Simulation summary

gas-phase dissociation SiMe(OMe)2 → Si(OMe)2 + CH3 by ωB97M-V//ωB97X-D3(BJ) (remark: not checked against measurements) => bond dissociation energy at 0 K 1.55 eV
reaction Mo((CH3)3CNH)(NH2)* → Mo((CH3)3CNH2)(NH)* on Mo/N-terminated β-Mo2N(001) by RPBE//rev-vdW-DF2 (remark: the program warned about an electronic state) => intrinsic activation energy of the surface step, from the adsorbed reactant 1.74 eV